Calculated properties

At the AM05+SOC level, Hf2 Li3 Se6 Zr1 [P-31m] (remark: doubtful: it includes the strain energy of another functional's geometry) shows an alloy formation enthalpy from the P-3m1 parent compounds LiZrSe2 and LiHfSe2 of -1.336 meV per atom.
According to rSCAN, Hf1 Li3 Se6 Zr2 [P-31m] (remark: doubtful: it includes the strain energy of another functional's geometry) has an alloy formation enthalpy from the P-3m1 parent compounds LiZrSe2 and LiHfSe2 of -1.911 meV per atom.